DFT results

According to r2SCAN, TiPtSi (No. 186) has a ρ_0 × λ (∥ c) of 50.24 10⁻¹⁶ Ω m². According to r2SCAN, Ni₇Al (No. 139) (+0.75% biaxial strain in the (100) plane) has a magnetization M of 0.5 μ_B/atom.